When SnSe2 (P-3m1) is measured, the electron affinity is 5.18 eV (n-type). Within PBE+D3, a 2D sheet of 1T-stannic selenide [P-3m1] (number of layers: 2) is found to have an EA of 5.32 eV.

Within RPBE, LiBC5(0 1 0) [Amm2] (t_film = 15.3 Å) is found to have an EA of 5.06 eV.

Within PBE, the (0 0 1) face of HfGeO4 (hafnium germanate) [I4_1/a] (t_film = 10.4 Å) is found to have an EA of 3.71 eV.

Within PBE, the (010) surface of CaMgF4 [Cmmm] (14.3 Å film) is found to have an EA of 2.46 eV.

As measured, CdS (P63mc) has an electron affinity of 4.5 eV (approximate value). The (001) surface of rock-salt CdS [Fm-3m] (5.4 Å film) was studied in vdW-DF2, where its EA equals 5.01 eV.

The (100) surface of Cs2S3 [Cmc21] (7.6 Å film) was studied in r²SCAN, where its EA equals 2.22 eV.

Within PBEsol, a 2D sheet of Mo2SeSTe2 (remark: doubtful) is found to have an EA of 4.45 eV.

Within PBEsol, the (1 1 0) face of CrTaO4 (chromium(III) tantalate) [I4_1md] (t_film = 7.0 Å) is found to have an EA of 5.32 eV.